DFT results

## single-silanol-terminated (101) surface of α-cristobalite SiO₂ with a hydroxyl density of 4.9 nm⁻², etch step (*O)3SiF + HF(g) + H2O(g) → (*O)2SiF2 + *OH + H2O(g) (HF breaking the Si-O back bond, with H2O as the proton's relay; biaxially strained by +2%), simulation box with 1.70 nm² in-plane area
HSE06-D3(BJ)//r2SCAN+rVV10 results
remark: not checked against measurements; a better way to the gas may need less
energy required to desorb the volatile reaction product: 0.57 eV

## β-Si3N4(0001) with 6.0 NH2 and 6.0 NH per nm², reaction N-H* + Sn(tBu)(NMe2)3 → N-Sn(tBu)(NMe2)2* + HNMe2 (first ligand exchange), 1.50 nm² cell
HSE06-D3(BJ)//r2SCAN+rVV10 with a ωB97M-V cluster correction results
remark: not checked against measurements; includes a rearrangement after desorption
energy cost of releasing the product molecule from the surface into the gas phase: -0.76 eV